compound; system; method; remark; defect formation energy, q = -1 [eV]
one F atom replacing one O atom in a-InGaZnO4 cooled at a rate of 3 K ps⁻¹; n-type limit (E_F at the CBM), chemical potentials set by ½F2 and ½O2, original first shell of the O site: Zn at 1.97 Å, In at 2.10, 2.27 and 2.45 Å; HISS; "a learned potential made the glass; not checked against measurements; one site in one model; includes a lasting rearrangement of the glass"; -0.45